DFT results

Formula  Symmetry  System  Theory  Remark  Minimum stable charge q_min [e]
BiSbTe3  P2/m  cobalt dopant on an antimony site, chemically ordered alloy  r²SCAN+rVV10 with HSE06 band edges  a charge may not be stable; this method missed its lab check  -2
sphalerite-type CdTe  -  palladium dopant on a cadmium site  DD-RSH-CAM  a charge may not be stable  -2
rhombohedral Bi2Se3  -  chlorine interstitial defect  HSE06  a lower state may be missing; the guest may have taken a host atom's site; this method missed its lab check  -1
Mg3CdTe4  P-43m  iridium dopant on a magnesium site, chemically ordered alloy  HSE06  -  -1